DFT results

surface reaction N₂O_ads → N₂_ads + O_ads on Ru(0001) with 2.0 × 10¹⁴ cm⁻² of preadsorbed CH₂CHCHCH₂, simulation cell of 1.02 nm² in the surface plane by r2SCAN+rVV10//rev-vdW-DF2 (remark: the same calculation in rev-vdW-DF2 missed its lab check on clean surfaces' barriers; the clean surface's value is doubtful) -> energy of the transition state less that on the clean surface, both relative to the gas -0.02 eV
N2H4* → 2 NH2* on Cp-precovered Rh(111) (1.9 Cp/nm²), 1.57 nm² of surface per periodic cell by r2SCAN+rVV10//rev-vdW-DF2 (remark: the same calculation in rev-vdW-DF2 missed its lab check on clean surfaces' barriers; the slab's lower magnetic state isn't used; the clean surface's cell may differ in width) -> energy of the transition state less that on the clean surface, both relative to the gas 0.39 eV
the reaction N2O* → NO* + N* on Ir(111) precovered with 1.9 (Cp) per nm², 1.61 nm² cell by RPBE//rev-vdW-DF2 (remark: the layer has a lower arrangement that the search missed; the barrier may be too high, as the path starts above the reactants' lowest state; counts from the reactant's rearranged layer; the top may be too high, as its layer is in a higher form than the reactant's; the clean surface's cell may differ in width) -> energy of the transition state less that on the clean surface, both relative to the gas -0.06 eV
surface reaction H₂O₂_ads → OOH_ads + H_ads on Mo(110) with 2.9 × 10¹⁴ cm⁻² of preadsorbed (CH₃)₃CN, simulation cell of 1.75 nm² in the surface plane by optB88-vdW//rev-vdW-DF2 (remark: the same calculation in rev-vdW-DF2 missed its lab check on clean surfaces' barriers; only an estimate, as no saddle converged; a reactant or product has no intact minimum; the clean surface's cell may differ in width; the clean surface's value is doubtful) -> energy of the transition state less that on the clean surface, both relative to the gas -0.22 eV